According to DD-RSH-CAM, Zr<sub>Ta</sub> in anosovite-type tantalum(V) nitride (Wyckoff position 4c, coordinated by 6 N at an average distance of 2.08 Å) (remark: this method missed its lab check) has a most positive stable charge of 3 e and a lower limit of the stable charge states of -1 e.
According to HSE06, Si<sub>Ta</sub> in B-tantala (remark: not checked against measurements) has a most positive stable charge of 3 e and a lower limit of the stable charge states of -1 e.
At the DD-RSH-CAM level, Cu<sub>Li</sub> in ferroelectric lithium niobate (R3c) (remark: the carriers may be the host's own; a charge may not be stable; a further charge may be stable; this method missed its lab check) shows a most positive stable charge of 4 e.
According to r2SCAN with HSE06 band edges, Na<sub>Hf</sub> in t-hafnia (remark: a further charge may be stable) has a most positive stable charge of -1 e and a lower limit of the stable charge states of -3 e.
At the r2SCAN with HSE06 band edges level, Si<sub>i</sub> in cassiterite (tin dioxide) (remark: a lower state may be missing; a further charge may be stable) shows a most positive stable charge of 4 e and a lower limit of the stable charge states of 0.00 e.
At the HSE06 level, substitutional defect Mg_W in an unsupported 2H-WS<sub>2</sub> sheet one monolayer thick (remark: a charge is only barely stable) shows a stable charge state, max. of 1 e and a lower limit of the stable charge-state range of -2 e.
According to HSE06, N<sub>Ge</sub> in zinc-blende Ge<sub>0.5</sub>Si<sub>0.5</sub> (remark: a charge may not be stable; this method missed its lab check) has a most positive stable charge of 1 e.
According to DD-RSH-CAM, Er<sub>Si</sub> in orthorhombic Si<sub>2</sub>ON<sub>2</sub> (disilicon dinitride oxide) (Cmc2<sub>1</sub>) (remark: the carriers may be the host's own; a charge may not be stable; this method missed its lab check) has a most positive stable charge of 3 e.